Simulation summary

We ran optB88-vdW//rev-vdW-DF2 on the reaction cyclo[C(C(CH3)2)CHCHC(CH3)(O)CHCH]* + O* → cyclo[C(C(CH2)(CH3))CHCHC(CH3)(O)CHCH]* + OH* on Ru(10-11) (remark: the same calculation in rev-vdW-DF2 missed its lab check) and found that its E_a relative to separately adsorbed reactants is 1.29 eV. We ran RPBE//rev-vdW-DF2 on the reaction Ir(C2H4)2(acac)* + O* → Ir(CH3C(O)CC(CH3)O)(C2H4)2* + OH* on Ir(111) (acac: acetylacetonate) (remark: the barrier may be too low, as DFT didn't follow the whole path) and found that its E_a relative to separately adsorbed reactants is 1.53 eV. When the surface reaction CHCCH* + O* ⟶ CHCC* + OH* on the Mo(321) slab is calculated with RPBE//rev-vdW-DF2, the E_a relative to separately adsorbed reactants is 1.33 eV. We ran rev-vdW-DF2 on the reaction RhCp(CO)2* + O* → RhCp(CO)* + CO2* on Rh(111) precovered with 5.1 O per nm² (periodic surface cell of 1.57 square nanometres) (remark: this method missed its lab check on clean surfaces' barriers; the barrier may be too high, as the path starts above the reactants' lowest state) and found that its E_a relative to separately adsorbed reactants is 1.40 eV.